Computed values

Formula; Space group; Case; Method; Remark; Result
a-InGaZnO (In:Ga:Zn = 5:1:6); -; "O atom (bonded to 2 In, 1 Ga and 1 Zn; 3.03 Å from the defect) at an O vacancy holding two H (charge +2; as one H on metal and a hydroxyl; the missing O was bonded to 3 In; nearest metals In at 2.0 Å, In at 2.3 Å, In at 2.6 Å, In at 2.9 Å and In at 3.3 Å)"; HSE06 on r²SCAN geometries; "such values missed their lab check; a learned potential made the glass"; ¹⁷O quadrupole coupling C_Q (eQV_zz/h) -1.28 MHz
SiHN(CH3)2(ads) on Mo(321); -; -; rev-vdW-DF2; -; "net Bader charge of the adsorbate -0.52 e; adsorption-induced work function shift Δφ for a surface area of 1.11 nm² per adsorbate -0.68 eV; top harmonic vibrational frequency of the adsorbed species 2996 1/cm"
amorphous InGaO_x (In/Ga = 3/1); -; "O atom (bonded to 4 In; 2.64 Å from the defect) at interstitial H (charge -1; as H on metal; nearest metals In at 1.9 Å, In at 2.0 Å, In at 3.2 Å, In at 3.4 Å and In at 3.5 Å)"; DFT-r2SCAN; "such values missed their lab check; a learned potential made the glass; usually not the lowest form at this charge"; "¹⁷O quadrupole coupling C_Q (eQV_zz/h) 2.38 MHz; η (EFG) 0.28"
the gas-phase dissociative ionization e⁻ + SiMe2(SiMe3) → SiMe(SiMe3)⁺ + CH3 + 2 e⁻; -; -; PBE0-D3(BJ)//ωB97X-D3(BJ); not checked against measurements; minimum energy thermochemically required for the reaction at 0 K 9.89 eV
tetragonal Sn4Rh; I4_1/acd, No. 142; at the r2SCAN equilibrium geometry; DFT-HSE06; -; ⟨vF⟩ 7.88 ×10⁵ m/s
EtOH adsorbed on a free monolayer of MoS2; -; intact molecule, surface coverage 0.72 nm^-2; RPA+rSE@PBEsol//r²SCAN+rVV10; not checked against measurements; binding energy to the surface (negative if bound) -0.30 eV
gaseous bis(acetylacetonato)tin (Sn(acac)2); -; "C atom (bonded to 3 H and C; one of 4 alike), isolated, in vacuum"; HSE06 ΔSCF on r²SCAN+rVV10 geometries; -; "C 1s binding energy (referenced to the vacuum level, calibrated to one measured line) 290.59 eV; C 1s XPS peak shift in binding energy, referenced to C with 4 bonded H neighbours in CH4 vapour -0.25 eV"
surface reaction H2O(ads) + O(ads) → 2 OH(ads) on N/Ti-terminated TiN(100); -; -; RPBE//rev-vdW-DF2; not checked against measurements; surface reaction energy ΔE, each adsorbate in its own cell -0.58 eV
C; Fd-3m; vacancy of C next to a vacancy of C, charge 0, spin 1, about C2 symmetry, nucleus: C with 4 C at 1.54 to 1.55 Å, 4.44 Å from the atom with the most spin, mean of 2 alike; r²SCAN on HSE06 geometries; "the ground state is unsure; may be spin-contaminated"; Voronoi atomic spin population ρ 0.031 electrons
amorphous SiO2 with 4.1 OH per nm²; -; "C atom (in a molecule with no bond to the surface; bonded to 3 H and Si; one of 3 alike) of intact adsorbed SiMe3(NEt2), coverage 0.69 per nm²"; HSE06 ΔSCF on r²SCAN+rVV10 geometries; "its lab check passed, but had no case like this; one small patch, and a learned potential made the glass; the surface is metastable, as it has a lower form; at best metastable, as a reacted form is lower"; binding energy Eb of the carbon 1s level with respect to the vacuum level of the surface without adsorbates (calibrated to one measured line) 289.59 eV
bare buckled-dimer Si(100)-p(2×2) surface; -; "band of the Si-Cl stretch of Cl bonded to Si (mixed with the motion of the slab's own bonds; one mode per cell) at the reacting site after the step HfCl4 → HfCl3* + Cl*, lateral cell size 1.2 nm²"; DFT-PBEsol; the product may have lower forms; ω_harm 520 1/cm
uncovered W(110) vs. NH2/NH-terminated amorphous Si3N4 (4.3 and 4.3 per nm² respectively); -; "initial uptake of MoCl5 after the inhibitor trichloro(propyl)silane (100 Pa; a layer with a one-molecule gap in each cell wherever it stays), precursor partial pressure 10 Pa"; transition-state theory on optB88-vdW//r²SCAN+rVV10 (no better than guessing on published processes); "r2SCAN+rVV10 missed its lab check on sticking probabilities; first steps on ideal surfaces, not a film's selectivity; one patch of a glass that a learned potential made; the slab has a lower form; this approach missed its lab check on selectivity; uptake on Si3N4 is rough; uptake on W(110) is rough"; log10 of the uptake rate ratio of W(110) to Si3N4 at 250 °C 10.2
CH3C(O)CHCO(ads) on Cu(111); -; -; detailed balance with unit sticking on rev-vdW-DF2; this method missed its lab check on binding energies; "log10 of the desorption rate constant in s⁻¹ at 200 °C 8.7; log10 of the desorption rate constant in s⁻¹ at 300 °C 10.3; log10 of the desorption rate constant in s⁻¹ at 400 °C 11.4"
hexagonal NbN (niobium(III) nitride); P-6m2, No. 187; Cu substitutional on N (CuN), chemical potentials bounded by the elemental phases or spontaneous vacancy formation, competing compounds not considered; PBEsol on r²SCAN geometries; not checked against measurements; "solution energy of Cu under Nb-rich conditions, relative to bulk Cu 5.50 eV; solution energy of Cu under N-rich conditions, relative to bulk Cu 8.16 eV"
4H-SiC(0001) with a monolayer of H (one on each outermost Si atom); -; etch step (*C)3SiH + H2O(g) → (*C)3Si(OH) + H2(g) (H2O replacing H), periodic slab with a lateral area of 0.98 nm²; rev-vdW-DF2//r²SCAN+rVV10; "not checked against measurements; on the hexagonally stacked one of this polytype's two terraces"; "adsorption energy of the pre-reaction complex (negative if exothermic) -0.10 eV; energy of reaction for infinitely separated reactants and products -0.88 eV; E(adsorbed products) − E(separated reactants) -0.93 eV; desorption energy E_des of the volatile product 0.05 eV"
OH-covered a-InGaZnO4 with 6.9 OH nm⁻²; -; reaction O-H* + SiH3(NiPr2) → O-SiH3* + HNiPr2 (first ligand exchange), 1.16 nm² slab cell; transition-state theory on ωB97M-V//r²SCAN+rVV10; "r2SCAN+rVV10 missed its lab check on barriers; a higher saddle may lie on the way; one patch of a glass that a learned potential made"; "log10 of the rate coefficient in s⁻¹ for crossing the barrier out of the adsorbed state at 100 °C 4.0; log10 of the rate coefficient in s⁻¹ for crossing the barrier out of the adsorbed state at 200 °C 5.8; log10 of the rate coefficient in s⁻¹ for crossing the barrier out of the adsorbed state at 300 °C 6.9; log10 of the rate coefficient in s⁻¹ for crossing the barrier out of the adsorbed state at 400 °C 7.7"